At the PBEsol level, layered hexagonal (held flat) ZnO with Hf on 4.17% of the cation sites and compensating vacancies on 4.17% of the cation sites (stress-free, one quasi-random Zn44Hf2O48 cell) (remark: not checked against measurements) shows a ΔE relative to wurtzite of 83.4 meV per formula unit.
At the HSE06 on r²SCAN+rVV10 geometries level, In-doped rocksalt Zn0.67Mg0.33O with In on 4.17% of cation sites and charge-compensating cation vacancies on 2.08% (zero stress, one Zn29Mg16In2O48 special quasirandom structure (SQS)) (remark: the same calculation in r2SCAN+rVV10 missed its lab check) shows a ΔE relative to wurtzite of 81.3 meV per formula unit.
According to HSE06 on r²SCAN+rVV10 geometries, NaCl-type GaN with 8.33% Zn and 8.33% Ge substitution on the cation sublattice (zero stress, one Ga40Zn4Ge4N48 special quasirandom structure (SQS)) (remark: the same calculation in r2SCAN+rVV10 missed its lab check) has a ΔE relative to wurtzite of 897.1 meV per formula unit.
According to LDA, layered hexagonal (held flat) AlN with Mg on 25% of the cation sites and Zr on 25% of the cation sites, with the dopants confined to every second basal plane (Al24Mg12Zr12N48 supercell, zero stress) (remark: not checked against measurements) has a ΔE relative to wurtzite of 36.4 meV per formula unit.
According to r²SCAN+rVV10, B3-type AlN with cation-site occupancies of 8.33% Be and 8.33% Ge (zero stress, one Al40Be4Ge4N48 special quasirandom structure (SQS)) (remark: not checked against measurements) has a ΔE relative to wurtzite of 20.5 meV per formula unit.
According to r²SCAN+rVV10, NaCl-type AlN with 12.5% Ca and 12.5% Sn substitution on the cation sublattice (zero stress, one Al36Ca6Sn6N48 special quasirandom structure (SQS)) (remark: this method missed its lab check) has a ΔE relative to wurtzite of 343.1 meV per formula unit.
According to PBEsol, germanium-doped, cation-deficient ZnO, hexagonal BN-like polymorph with planarity enforced, 2.08% dopant and 2.08% compensating vacancies on cation sites (zero stress, one Zn46GeO48 special quasirandom structure (SQS)) (remark: not checked against measurements) has a ΔE relative to wurtzite of 105.2 meV per formula unit.
At the LDA level, NaCl-type AlN with 8.33% In and 8.33% Lu substitution on the cation sublattice (zero stress, one Al40In4Lu4N48 special quasirandom structure (SQS)) (remark: the same calculation in r2SCAN+rVV10 missed its lab check) shows a ΔE relative to wurtzite of 287.8 meV per formula unit.